Computed values

At the r2SCAN level, MnFeZn4 in P4/mmm (+0.8% uniaxial strain along [100]) shows a density of electronic states g(E) within roughly 0.2 eV on either side of the Fermi level of 0.440 states/eV per atom, a spin polarisation near the Fermi level of -45.67 %, a maximum local spin moment of 3.902 μB, a strain energy of 0.292 meV per atom and an axial stress under uniaxial loading (tensile positive) of 1.041 GPa. At the r2SCAN level, SrAl in Cmcm shows a density of electronic states g(E) within roughly 0.2 eV on either side of the Fermi level of 0.800 states/eV per atom and a ⟨v$_F$⟩ of 3.520 10⁵ m/s. According to GAM, IrCuAl$_2$ in P4/mmm has a density of electronic states g(E) within roughly 0.2 eV on either side of the Fermi level of 0.301 states/eV per atom and a ⟨v$_F$⟩ of 5.979 10⁵ m/s. According to GFN1-xTB (tight binding), CGeSi$_6$ in R3m has a density of electronic states g(E) within roughly 0.2 eV on either side of the Fermi level of 0.430 states/eV per atom.